Task: estimate the HSE06 hybrid DFT result for Hg$_2$O$_5$Re in P-1.
Answer: computed energy gap 2.40 eV

Q: What does r2SCAN meta-GGA give for H$_2$NpO$_6$Y in P-1?
A: The energy separation to the next conduction band is 0.63 eV, the effective mass of holes is 2.8 m0, the density of states effective mass of holes is 5.0 m0, the effective density of states in the valence band at 300 K is 2.8e+20 cm⁻³ and the splitting of the top two valence bands is 0.43 eV.

Task: estimate the r2SCAN meta-GGA result for Ca$_2$HfP$_4$Ta in P2/m.
Answer: G 66.7 GPa, Young's modulus (Y) 163 GPa, lateral contraction ratio ν 0.22, density ρ 5.85 g/cm³, bulk modulus 96.5 GPa and universal anisotropy 0.66

Q: What does r2SCAN+rVV10 give for La6CuAs2 in P-62m?
A: The J$_s$ is 0.019 T and the electron spin polarisation at ε$_F$ is -5 %.

Q: What does HSE06 hybrid DFT give for AcK$_2$NpTe$_4$ in P2/m?
A: The computed energy gap is 1.97 eV.

Q: What does r2SCAN meta-GGA give for MgIrIn4 in Pmma?
A: The L* is 83, the redness (a*) is 0.00, the b* coordinate in CIELAB colour space is 0.00 and the chroma in the CIE L*a*b* colour space is 1.

Q: What does r2SCAN meta-GGA give for Ni$_4$Sb$_3$Se$_5$ in R3?
A: The unscreened Drude plasma frequency ħω_p is 2.88 eV, the lowest principal unscreened plasma frequency is 2.68 eV, the lowest volume plasmon energy E$_p$ is 6.20 eV, the solar absorptance of an opaque sample is 44 %, the visible light transmittance of a 10 nm film is 21 % and the spectral width of the indefinite-permittivity range is 0.00 eV.

Task: estimate the r2SCAN+rVV10 result for CaPSb$_2$ in P4mm.
Answer: plasma energy ħω_p 4.77 eV, v$_F$,rms 8.28 ×10⁵ m/s, ρλ 21.0 ×10⁻¹⁶ Ω m², lowest plasma frequency ω$_p$ 1.31 eV, Drude plasma energy (maximum over directions) 5.76 eV and product of resistivity and electron mean free path along the most favourable axis 14.7 ×10⁻¹⁶ Ω m²

Task: estimate the r2SCAN+rVV10 result for C2H6P2S6 in P21/c.
Answer: average volume of carbon atoms by Bader partitioning 10.6 Å³, average volume of hydrogen atoms by Bader partitioning 6.1 Å³, average volume of phosphorus atoms by Bader partitioning 10.4 Å³ and average volume of sulfur atoms by Bader partitioning 28.7 Å³

Q: What does r2SCAN meta-GGA give for ordered Ba$_{0.5}$Sr$_{0.5}$H$_2$ in P4/mmm?
A: The electron effective mass in the ab plane is 0.46 m0 and the electron effective mass m$_e$* along the c direction is 0.92 m0.

Task: estimate the r2SCAN meta-GGA result for Y6FeSi2S14 in P3.
Answer: energy above the hull (EAH) 0.0 meV atom⁻¹, cohesive energy 5.31 eV/atom and density ρ 3.82 g/cm³

Task: estimate the r2SCAN+rVV10 result for Cs3HClF in P21/m.
Answer: energy above the hull (EAH) 58 meV atom⁻¹, cohesive energy 2.94 eV/atom and density ρ 3.82 g/cm³

Task: estimate the r2SCAN meta-GGA result for Sr3IrGa3 in C2/m.
Answer: average volume of strontium atoms by Bader partitioning 21.8 Å³, average volume of iridium atoms by Bader partitioning 31.1 Å³ and average volume of gallium atoms by Bader partitioning 31.1 Å³

Task: estimate the HSE06 hybrid DFT result for MnO$_6$TaZr in P4$_2$nm.
Answer: maximum absolute site-projected moment within Mn spheres 3.39 μ_B

Task: estimate the r2SCAN meta-GGA result for AtHLi$_2$O in Pnma.
Answer: size of the O NMR quadrupolar coupling C$_Q$ 7.77 MHz, highest NQR transition frequency for O 2.33 MHz, zz component of the H electric-field-gradient tensor in its principal axis system 4.26 ×10²¹ V/m², EFG asymmetry parameter η at the H site 0.00, size of the H NMR quadrupolar coupling C$_Q$ 0.295 MHz and highest NQR transition frequency for H 0.221 MHz

Task: estimate the r2SCAN+rVV10 result for At$_2$Ti in P-3m1.
Answer: avg. Bader charge (Ti) 1.25 e and avg. Bader charge (At) -0.63 e